Simulation summary

compound  method  remark  result
the reaction Al(C2H5)Br* → AlBr* + C2H5* on Al-terminated Al3Ta(110)  harmonic transition-state theory on optB88-vdW//rev-vdW-DF2  the same calculation in rev-vdW-DF2 missed its lab check on barriers; the surface itself rearranges; the saddle has no imaginary mode on a rigid slab  lg(k_rev/s⁻¹) at 300 °C, site-normalised, unit coverages 10.1
the reaction NH3* + F* → NH2* + HF* on Al/Rh-terminated RhAl(110)  harmonic transition-state theory on optB88-vdW//rev-vdW-DF2  the same calculation in rev-vdW-DF2 missed its lab check on barriers  lg(k_rev/s⁻¹) at 300 °C, site-normalised, unit coverages 10.6
Langmuir–Hinshelwood step Si₂H₆* + Br* → SiH₃SiH₂* + HBr* on the Si-terminated (10-11) plane of hexagonal-phase MoSi₂  harmonic transition-state theory on RPBE//rev-vdW-DF2  a bond is so stretched that an adsorbate may be little more than its pieces  lg(k_rev/s⁻¹) at 300 °C, site-normalised, unit coverages 3.8
SiCl₂F₂(a) → SiClF₂(a) + Cl(a) on the (110) face of CsCl-prototype RuSi terminated by both Ru and Si  harmonic transition-state theory on RPBE//rev-vdW-DF2  -  lg(k_rev/s⁻¹) at 300 °C, site-normalised, unit coverages -2.2; log10 of the reactive uptake coefficient per gas-surface collision at T = 300 °C -16.9
I2* → 2 I* on Co(0001)  harmonic transition-state theory on RPBE//rev-vdW-DF2  no saddle, as the path falls straight to the products; a reactant or product has no intact minimum  lg(k_rev/s⁻¹) at 300 °C, site-normalised, unit coverages -7.2
decomposition of adsorbed Mo(HN(CH₃)₂)(NH) to adsorbed Mo(NH) and HN(CH₃)₂ on the (001) surface of β-Mo₂N terminated by molybdenum and nitrogen  harmonic transition-state theory on r2SCAN+rVV10//rev-vdW-DF2  the same calculation in rev-vdW-DF2 missed its lab check on barriers; the program warned about an electronic state  lg(k_rev/s⁻¹) at 300 °C, site-normalised, unit coverages 5.4
the reaction CoCl2* + Al* → AlCl* + CoCl* on Al/Co-terminated CoAl(110)  harmonic transition-state theory on rev-vdW-DF2  this method missed its lab check on barriers; the program warned about an electronic state; the saddle is only one stage's, and another may be higher; DFT didn't follow the whole path  lg(k_rev/s⁻¹) at 300 °C, site-normalised, unit coverages 2.2
Co(CH₂CHCH₂)(CO)₃(a) → Co(CH₂CHCH₂)(CO)₂(a) + CO(a) at the Si-terminated CoSi₂(111) surface  harmonic transition-state theory on rev-vdW-DF2  this method missed its lab check on barriers  lg(k_rev/s⁻¹) at 300 °C, site-normalised, unit coverages -3.7; log10 of the reactive uptake coefficient per gas-surface collision at T = 300 °C -3.9